Computed values

- Ru6Al4CuNi in P3m1: PET-OMat-S (machine-learned potential) (remark: without LO-TO splitting) highest optical phonon frequency at Γ 349 cm^-1
- WO3 in P-42_1m, -2.4% uniaxial strain along [001], other dimensions held: GGA-PBEsol energy relative to the unstrained structure 6.950 meV atom⁻¹, σ_uniaxial (tensile > 0) -6.447 GPa
- RuCsRb2F6 in Fm-3m: r²SCAN formation energy per atom -2.53 eV atom⁻¹
- AgCo in R-3m, at 8 GPa: HSE magnetic moment 0.99 Bohr magnetons per atom
- AlTi5 in P-62m: r²SCAN electronic density of states near the Fermi level (within about 0.2 eV) 0.794 states/eV per atom
- YTi3N4 in P63/mmc: r²SCAN ρ_calc 5.699 g/cm³, average nearest-neighbor distance 2.157 Å, unit cell dimension a 3.080 Å, c-axis lattice parameter 20.47 Å, average nearest-neighbor distance at the 6-coordinate Ti site 2.137 Å
- CoFeB2 in Amm2, +3% biaxial strain in the (100) plane: GGA-PBEsol unit cell dimension a 2.908 Å, cell length b 2.916 Å, c-axis lattice parameter 7.473 Å, ρ_calc 7.148 g/cm³, average nearest-neighbor distance 1.967 Å, shortest Co–neighbor distance in the first coordination shell 2.114 Å
- Ti3C2As in P6_3/mmc, -3% biaxial strain in the (10-10) plane, other dimensions held: HSE electronic density of states near the Fermi level (within about 0.4 eV) 0.313 states/eV per atom, energy relative to the unstrained structure 34.31 meV atom⁻¹, avg. in-plane stress (+ = tension) -16.86 GPa
- SnNiAu in P-62m: TASK theoretical bandgap 0.00 eV
- ZnNaF3 in R3c: LDA second-order elastic constant C33 107.4 GPa, second-order elastic constant C44 33.81 GPa, Poisson's ratio from the Hill-averaged bulk and shear moduli 0.356, polycrystalline longitudinal sound velocity 5.670 km s⁻¹, polycrystalline transverse sound velocity 2.682 km s⁻¹, Θ_D (elastic) 400.2 K
- 6R-TaSe2 in R3m, +0.5% biaxial strain in the (0001) plane: HSEsol electronic density of states near the Fermi level (within about 0.2 eV) 0.487 states/eV per atom
- Pb2Ta5C3 in R-3m: PET-OMAD-S (machine-learned potential) modulus of rigidity (Hill average) 63.25 GPa, Young's modulus E in the Hill approximation 169.3 GPa, second-order elastic constant C11 274.4 GPa, second-order elastic constant C12 105.2 GPa, second-order elastic constant C13 144.8 GPa, second-order elastic constant C33 234.6 GPa
- VCrPt6 in P4/mmm, +0.75% biaxial strain in the (001) plane: GGA-PBEsol electronic density of states near the Fermi level (within about 0.2 eV) 0.963 states/eV per atom, spin polarisation of the electronic states near the Fermi level 54.91 %, maximum site-projected spin moment 3.017 Bohr magnetons, energy relative to the unstrained structure 1.862 meV atom⁻¹, avg. in-plane stress (+ = tension) 2.694 GPa
- TiMnScSi2 in C2/m: PET-OMat-S (machine-learned potential) lowest Γ-point phonon frequency excluding acoustic modes (imaginary reported as negative) 117.6 cm^-1
- La2TaN3O in Immm: BEEF-vdW (remark: doubtful) CBM effective mass 0.31 m₀
- In2Ag2S3Te in C2: SG4 average volume per atom 25.8 Å^3/atom